Simulation summary

DFT (r2SCAN) gives an O atom (bonded to 3 Ga; to 1 In and 3 Ga without the defect; 3.38 Å from the defect) at an O vacancy (charge +2; the missing O was bonded to 1 In and 2 Ga; nearest metals Ga at 2.1 Å, In at 2.2 Å, Ga at 2.4 Å, Zn at 3.0 Å and Ga at 3.0 Å) in amorphous InGaZnO4 (cooled at 270 K/ps) (remark: not checked against measurements; a learned potential made the glass; includes a lasting rearrangement of the glass; without the cell's charged background, about 0.2 eV higher per unit of positive charge; with the core hole its sign may differ) a ΔEB(O 1s, initial state) with respect to the pristine-film O average of -0.05 eV and a change in the atom's initial-state O 1s binding energy on introducing the defect of -0.30 eV.
DFT (r2SCAN) predicts that Br at an interstitial site (Br_i) in Ru (space group No. 194) (energetically preferred site, Br with 4 neighboring Ru) has a lowest of the three local vibrational mode energies of Br (host atoms fixed) of 40 meV, an energy quantum of the second-highest of the three localised bromine vibrations with the host held fixed of 40 meV and an energy of the highest of the three local vibrational modes of Br in a frozen host lattice of 47 meV.
HSE06-D3(BJ)//r²SCAN+rVV10 gives the reaction O-H* + Ta(NMe2)5 → O-Ta(NMe2)4* + HNMe2 (Ta(NMe2)5 = pentakis(dimethylamido)tantalum) on non-crystalline SiO2 with 4.1 surface OH groups per square nanometer (surface cell area 1.45 nm²) (remark: r2SCAN+rVV10 missed its lab check on barriers; a lower path may exist; one patch of a glass that a learned potential made; the slab has a lower form) an activation energy from the adsorbed state of 0.04 eV and an apparent activation energy relative to the separated reactants of -1.24 eV.
rev-vdW-DF2 predicts that MoO(C6H6) on O/Mo(110) at an O precoverage of 10.7 atoms/nm² (supercell area of 1.12 nm²) (remark: the layer rearranges into a higher form than its reference, and a lower one may exist; the layer has a lower arrangement that the search missed) has a net charge of the adsorbed species by Bader analysis of -0.30 e, a work function change upon adsorption, ΔΦ of -1.22 eV and a highest unscaled harmonic adsorbate frequency ω_max of 3132 cm-1.
ωB97M-V//ωB97X-D3(BJ) gives gaseous C8H10N (SMILES [CH2]N(C)c1ccccc1) (remark: not checked against measurements) an adiabatic ionization potential of 5.59 eV.
RPBE ΔSCF on r²SCAN+rVV10 geometries predicts that a Ge atom (in Cl3Ge; bonded to 3 Cl, and to Ni of the surface) of reacted GeCl4 (split into Cl3Ge (on Al and Ni) and Cl (on Al and Ni)) on clean (110) surface of NiAl (adsorption density 1.08 nm⁻²) (remark: its lab check passed, but had no case like this; a 3p hole stands in for the 3d one; other products may be lower) has a Ge 3d5/2 binding energy (referenced to the Fermi level, calibrated to one measured line) of 30.54 eV.
r²SCAN+rVV10 predicts that the band of the symmetric Si-C stretch of CH3 bonded to Si (one mode per cell) at the reacting site after the step O-H* + SiMe3(NMe2) → O-SiMe3* + HNMe2 on hydroxylated m-ZrO2(-111) with 4.5 bridging OH/nm² (1.3 nm² surface cell) (remark: such values missed their lab check in r2SCAN+rVV10; the product may have lower forms) has a harmonic vibrational frequency of 620 cm-1 and a harmonic vibrational frequency upon H-to-D isotopic substitution of 550 cm-1.
r²SCAN+rVV10 predicts that wurtzite AlN with Ca on 16.7% of the cation sites and Hf on 16.7% of the cation sites ((0001) film at -3% biaxial strain, one quasi-random Al32Ca8Hf8N48 cell) (remark: not checked against measurements) has a static dielectric tensor component ε11 = ε22 at constant strain (3 ∥ c) of 9.57 and a static dielectric constant parallel to c at constant strain, ε∥^S of 11.28.
DFT (r2SCAN) gives an ordered alloy with Pb on 1 of 16 Si sites in Si (space group Fd-3m) (neutral Si15Pb cell of symmetry F-43m, in shear on (111) along [11-2], other stresses relaxed) a length of the most stretched Si–Pb bond at 17.5% shear strain of 2.580 Å, a length of the most stretched Si–Pb bond at 21% shear strain of 2.598 Å, a length of the most stretched Si–Pb bond at 24.5% shear strain of 2.615 Å, a length of the most stretched Si–Pb bond at 28% shear strain of 2.634 Å, a length of the most stretched Si–Pb bond at 31.5% shear strain of 2.656 Å and a length of the most stretched Si–Pb bond at 35% shear strain of 2.680 Å.
PBEsol + defect scattering theory gives Al-site Fe (Fe_Al) in RuAl (space group No. 221) (remark: not checked against measurements) a residual resistivity per atomic percent in the dilute limit of 5.99 μΩ cm per at.%.
r²SCAN+rVV10 gives Al-doped monoclinic HfO2 (P21/c) with Al on 6.25% of cation sites and charge-compensating vacancies on 1.56% of O sites (on a (001) polar-phase template at +3% epitaxial strain, in its own energetically favored orientation, one Hf30Al2O63 quasirandom configuration) (remark: not checked against measurements) a smallest pseudocubic lattice constant of 5.064 Å, an intermediate pseudocubic lattice parameter of 5.148 Å and a largest pseudocubic lattice parameter of 5.379 Å.
r²SCAN + Kubo-Greenwood on PBEsol geometries predicts that randomly distributed substitutional P on Ir sites in Ir (space group No. 225) (N_defects/N_sites = 5.8/100, static ions, directional average) (remark: not checked against measurements; spin-orbit coupling, which is left out, would probably raise it) has a ρ_res of 30.4 μΩ cm and a ρ_res/c (c = defect concentration) of 5.3 μΩ cm per % of sites.
r²SCAN+rVV10 gives RuO4 adsorbed on a full inhibitor layer of benzenethiol (bound by PhSH + NH2* → C6H5S* + NH3; 3.4 per nm²) on a-Si3N4 with 4.3 NH2/nm² and 4.3 NH/nm² (surface cell area 1.16 nm²) (remark: not checked against measurements; one patch of a glass that a learned potential made; the slab has a lower form) a ΔE_ads for the molecularly adsorbed state (negative = stable) of -0.38 eV.
LAK predicts that Lu5Si3 (space group No. 193) (r²SCAN geometry) has an average carrier speed at the Fermi level of 3.30 ×10⁵ m/s.
LDA on r²SCAN geometries gives the (112) coherent twin boundary in Ta (space group No. 229) (translated parallel to the fault from the ideal position, stretched 2% along both in-plane axes) (remark: not checked against measurements) a planar fault energy of 263 mJ/m².
rev-vdW-DF2 predicts that CH3 on W(110) (remark: this method missed its lab check) has an energy of adsorption (negative = exothermic) of -2.71 eV and a formation energy relative to CH4(g) and H2(g) of -0.25 eV.
ωB97M-V//ωB97X-D3(BJ) gives cleavage of free ZrF(NH2)⁺ into Zr(NH2) and F with the charge retained on the F fragment (remark: not checked against measurements; a ground state's spin is unsure) a reaction energy for dissociation at 0 K of 17.61 eV.
DD-PBE0 on HSE06 geometries predicts that O on C's site next to a vacancy of C in C (space group Fd-3m) (charge 0, spin 1, about C3v symmetry, nucleus: C with 4 C at 1.54 to 1.55 Å, 2.45 Å from the atom with the most spin, mean of 6 alike) has a carbon-13 contact hyperfine coupling of 14.0 MHz, a ¹³C anisotropic hyperfine parameter b (A∥ = a + 2b) of 1.95 MHz and a spin-up minus spin-down electron count in the atom's Voronoi cell of 0.030 electrons.
transition-state theory on rev-vdW-DF2//r²SCAN+rVV10 predicts that (cyclopentadienyl)tris(dimethylamido)hafnium adsorbed on a full inhibitor layer of acetylacetone (enol) (bound by Hacac + OH* → C5H7O2* + H2O; 3.3 per nm²), less one molecule per cell, on non-crystalline HfO2 with 6.7 surface OH groups per square nanometer (A = 1.19 nm², P = 10 Pa) (remark: not checked against measurements; one patch of a glass that a learned potential made; with estimated vibrations) has a log10 of the fractional coverage of physisorbed or chemisorbed intact molecules in equilibrium with the gas at 250 °C, not counting reactions of -9.9.
rev-vdW-DF2 predicts that solid Zn(tmeda)(C3H9SiTe)2 (C3H9SiTe has SMILES C[Si](C)(C)[Te-]) (molecular crystal, space group P21/c, 4 formula units per primitive cell, an ordered model of a disordered crystal) has a calculated density of 1.684 g cm⁻³ and a lattice repeat distance along the unique axis of 14.655 Å.
LC-ωPBE-D3(BJ)/SMD//B3LYP-D4 with no outer waters predicts that the complex formation step C7H6N2 + [Ru(H2O)6]³⁺ ⇌ [Ru(C7H6N2)(H2O)5]³⁺ + H2O in aqueous medium (ligand, in any protonation state: benzimidazole) (remark: the same calculation in ωB97M-V/SMD missed its lab check; the method's mean absolute error on like measurements is 8.8 log units) has a log K for binding at 25 °C of 11.8.
transition-state theory on r²SCAN-D4//PBE0-D3(BJ) predicts that the gas-phase reaction SiH2Cl2 + HF → SiH2FCl + HCl (remark: not checked against measurements; the barrier from the reactants' complex may be much higher) has a common logarithm of the pseudo-unimolecular rate constant in s⁻¹ at 200 °C with the co-reactant at 100 Pa of -6.8, a common logarithm of the pseudo-unimolecular rate constant in s⁻¹ at 300 °C with the co-reactant at 100 Pa of -5.1 and a common logarithm of the pseudo-unimolecular rate constant in s⁻¹ at 400 °C with the co-reactant at 100 Pa of -3.9.
rev-vdW-DF2 gives cyclo-CH2CH2CH2CH2CH2CH2CHCH_ads at the Al/Ir-terminated IrAl(110) surface a ΔE_ZPE upon adsorption of 0.03 eV, a net charge of the adsorbed species by Bader analysis of -0.18 e, a ΔΦ_ads at an area of 1.02 nm² per adsorbate of -0.91 eV and a highest unscaled harmonic adsorbate frequency ω_max of 2975 cm-1.
B2GP-PLYP-D3(BJ)//ωB97X-D3(BJ) gives the gas-phase dissociative electron attachment e⁻ + HfF4(NHMe2) → HfF3(NHMe2)⁻ + F (remark: not checked against measurements) a 0 K thermochemical threshold energy of 6.52 eV.